formula  symmetry  theory  remark  mixing energy relative to GeSc2Te4 and GeBi2Te4 in the I-4m2 structure [meV/atom]
GeScBiTe4  I-4m2  LDA  doubtful: the cell and its end members may not have kept one structure  28.95